DFT results

When CrNb3S6 (space group P6322) is calculated with DFT (r2SCAN), the DOS at the Fermi level is 0.13 per eV per atom.